First-principles data

scattering in proportion to the density of states in r2SCAN with spin-orbit coupling run on GeInTe [R-3m, #166], temperature: 600, doping: 20 finished: Seebeck coefficient at 600 K and an electron concentration of 10²⁰ cm⁻³ with a scattering rate proportional to the density of states = -25 uV/K, Seebeck coefficient at 600 K and a hole concentration of 10²⁰ cm⁻³ (scattering rate proportional to the DOS) = 9 uV/K